Xe (Im-3m), at p = 1 GPa
functional: LDA
calculated band-gap energy: 5.78 eV
observed: Xe (solid) at ambient pressure: band gap = 9.3 eV (at normal density)

ZrHfSi (I4/mmm)
functional: HSE
calculated band-gap energy: 0.00 eV